Calculated properties

When the etch step (*O)3Si(OH) + HCl(g) → (*O)2SiCl(OH) + *OH (HCl breaking the Si-O back bond) on a-SiO2 with a free-OH surface coverage of 1.4 groups/nm² (scission of the 1.66 Å bond at the Si with starting Si-O bonds of 1.62, 1.63, 1.65 and 1.66 Å, in-plane cell area 1.45 nm²) is calculated with transition-state theory on RPBE//r2SCAN+rVV10 (remark: r2SCAN+rVV10 missed its lab check on barriers; one patch of a glass that a learned potential made; one site of one small amorphous model; the surface is metastable, as it has a lower form), the log₁₀[r(1 Torr, 25 °C)/s⁻¹] for reaction from the gas phase (r per free site) is -13.7, the log₁₀[r(1 Torr, 250 °C)/s⁻¹] for reaction from the gas phase (r per free site) is -6.8 and the log₁₀[r(1 Torr, 600 °C)/s⁻¹] for reaction from the gas phase (r per free site) is -3.0.

We ran transition-state theory on r2SCAN+rVV10 on the reaction W-O + H2 → W-H + H-O of one molecule with one W-O bond in amorphous WO3 (at one 1.83 Å bond picked as typical, with the attacked W bonded to 6 O, and the leaving O to 2 W at an angle of 112° to the bond) (remark: not checked against measurements; a learned potential made the glass; its cells are open ones, with large voids; may be several orders of magnitude too high; the search is unsure in glasses with a metal; reducing the cations instead may be far more favourable; the attacked bond doesn't fully break; no tunnelling or back reaction) and found that its base-10 logarithm of the unimolecular rate constant in s⁻¹ for reaction of the pre-reactive complex at 25 °C is -20.1 and its common logarithm of the rate per bond in s⁻¹ at sorption equilibrium with 1 bar of gas at 25 °C is -22.3.

When the aqueous conversion of [Mn(C5H7O2)(OH)(H2O)2] (distorted trigonal bipyramidal, sextet, ligand bound by 2 carbonyl O) to [Mn(C5H7O2)(OH)(H2O)] (tetrahedral, sextet, ligand bound by 2 carbonyl O) (balanced by liquid water; ligand, in any protonation state: acetylacetonate) is calculated with ωB97M-V/SMD//B3LYP-D4 with no outer waters (remark: not checked against measurements), the standard-state Gibbs free energy change (25 °C) is 8.9 kJ/mol.

When the etch step (*N)3Si(OH) + H2O(g) → (*N)2Si(OH)2 + *NH (H2O breaking the Si-N back bond) on amorphous Si3N4 slab bearing 4.3 NH2 and 4.3 NH per square nanometer of surface (central Si with r(Si–O) = 1.65 Å and r(Si–N) = 1.74, 1.75, 1.77 Å before reaction, scissile bond 1.77 Å, A_cell = 1.16 nm²) is calculated with rev-vdW-DF2//r2SCAN+rVV10 (remark: not checked against measurements; one patch of a glass that a learned potential made; one site of one small amorphous model; the surface is metastable, as it has a lower form), the E_ads of the reactant (negative if bound) is -0.60 eV and the reaction energy at the most favourable site found (product relative to separated reactants) is -0.64 eV.

When a vanadium substitutional on Al in α-aluminum(III) oxide [R-3c] (charge q = 0, 2S = 2, n_def = 1×10²⁰ cm⁻³) is calculated with HSE06 (partly with r2SCAN force constants) + T-matrix and Boltzmann transport (remark: the same calculation in r2SCAN missed its lab check; leaves out scattering by the defect's spin or reorientation), the κL (⊥ c, 300 K) is 34.2 W/(m·K) and the phonon thermal conductivity parallel to the c-axis at T = 300 K is 35.3 W/(m·K).

We ran DD-RSH-CAM on a Bi substitutional on In in cubic InAl3As4 [P-43m] (chemically ordered alloy) and found that its FWHM at 300 K of the luminescence from electron capture by a centre of charge +1 is 0.20 eV.

We ran r2SCAN on r2SCAN+rVV10 geometries on a Hf atom (bonded to 4 Cl, and to Si of the surface) of intact adsorbed HfCl4 on Si(111)-2×2 with adatoms plus rest atoms, clean (θ = 0.65 nm⁻²) (remark: the real surface's full reconstruction is left out; partly dissociated, with a bond stretched by over 18%; at best metastable, as a reacted form is lower) and found that its Bader charge on Hf in the ground state is 2.15 e.

When 3C-SiC (F-43m) with In on 0.926% of the Si sites (4.5×10²⁰ cm⁻³) (periodic array of neutral dopants, at the undoped r2SCAN lattice, no spin-orbit coupling) is calculated with TASK on r2SCAN geometries (remark: not checked against measurements; its carriers are neither clearly free nor bound), the magnetic moment per dopant atom is 0.31 μ_B and the mag. moment on the atoms bonded to In is 0.07 μ_B.

We ran HSE06 on strontium and tantalum co-doped HfO2, monoclinic P21/c polymorph, 6.25% and 12.5% of cation sites respectively (0 GPa, Hf26Ta4Sr2O64 quasirandom supercell, single configuration) (remark: not checked against measurements) and found that its shortest lattice parameter of the pseudocubic cell is 5.151 Å, its second-longest pseudocubic lattice parameter is 5.188 Å and its longest pseudocubic lattice constant is 5.314 Å.

When an ordered monolayer of the phosphonic acid C18H39O3P (R-PO(OH)2 → RPO3H* + ½ H2, R = octadecyl) on clean Rh(111) single-crystal surface (4.02 molecules/nm², 1 per cell) is calculated with r2SCAN+rVV10 on rev-vdW-DF2 geometries (remark: not checked against measurements), the average reaction energy per adsorbate (uncoated surface and gas as reference, negative = favourable) is -3.24 eV and the work function of the surface without the monolayer is 5.25 eV.

We ran rev-vdW-DF2 on r2SCAN+rVV10 geometries on one NO molecule in Si28B24N54C8H10 model of amorphous SiBCN with 8 at.% hydrogen (at one cell's bottleneck, in a ring of 8 Si, 3 B and 11 N atoms, centred 1.95 Å from the nearest atom of the undisturbed glass, closest contact O to H 2.00 Å) (remark: not checked against measurements; the glass is a bond-switching model; the search can miss sites where the gas takes an electron or reacts; for the intact gas, which may also react with the glass; counted from a lower form of the glass) and found that its activation energy for diffusion, from the most stable site to the top of the easiest path through the glass is 1.30 eV.

We ran PBEsol on diffusion of the pair of substitutional Cl and a vacancy on Ru sites along the coincidence interface of RuAl(110) with O-terminated α-quartz SiO2(0001) (matched at 10:6 surface cells, rotated by 0°, SiO2 strained by 1.1% and -1%) (remark: the same calculation in r2SCAN missed its lab check; an idealized interface; not relaxed in its magnetic state; a lower path may exist; the interface was relaxed in a higher electronic state) and found that its migration energy barrier in the [1-10] direction is 3.93 eV, its lowest activation energy for migration along the boundary minus that in the bulk is 1.56 eV and its migration barrier in the easiest direction minus the bulk's, plus the segregation energy is -5.39 eV.

We ran r2SCAN on an O atom (bonded to 4 In; to 3 In without the defect; 3.47 Å from the defect) at an O vacancy with one H 3.7 Å away (charge -1; as H on metal; the missing O was bonded to 2 In and 2 Zn; the metals nearest to the vacant site are Zn at 1.8 Å, In at 2.0 Å, Zn at 2.3 Å, In at 2.7 Å and In at 3.4 Å) in amorphous In-Ga-Zn oxide (In:Ga:Zn = 5:1:6) (remark: such values missed their lab check; a learned potential made the glass; it may ionize in a larger cell; metals trap two of the electrons, and in HSE06 such forms are almost never as stable as charge +1) and found that its ¹⁷O quadrupole coupling C_Q (eQV_zz/h) is 2.72 MHz and its ηQ is 0.79.

When the reaction Ge-Ge + HF → Ge-F + H-Ge of one molecule with one Ge-Ge bond in amorphous GeSe (at one 2.5 Å bond picked for a low product, with the attacked Ge bonded to 3 Se and 1 Ge, and the leaving Ge to 4 Ge at angles of 82°, 107° and 112° to the bond) is calculated with PBE0-D3(BJ) on r2SCAN+rVV10 geometries (remark: the same calculation in r2SCAN+rVV10 missed its lab check on reaction energies; a learned potential made the glass), the energy of the product minus that of the free molecule plus the empty glass is -0.10 eV.

We ran r2SCAN on vacancy-mediated Sn diffusion in cubic IrAl [Pm-3m] (starting from Sn_Ir + V_Ir, lowest-energy pair with Sn moved to the Al site) (remark: not checked against measurements; the ideal crystal is unstable in this method; may not be converged with the cell's size; the host rearranges differently round the pair and the lone vacancy) and found that its impurity–vacancy binding energy (positive if attractive) is 0.36 eV.

We ran RPBE + transition-state theory with a kT/h prefactor on an intact Si–O bond near the interface of amorphous SiO2 on a β-Ga2O3(-201) substrate (1.7 Å into the amorphous SiO2 from interface 1, total charge 0, reaction: Si-O + H2 → Si-H + H-O) (remark: one path at one site in one model; the bonds that change differ from those named; an end point may not be fully relaxed; more than one step, with one saddle converged; not checked against measurements) and found that its log10(k_rev/s⁻¹) with zero-point energy correction at 125 °C is -4.8 and its log10(k_rev/s⁻¹) with zero-point energy correction at 400 °C is 2.7.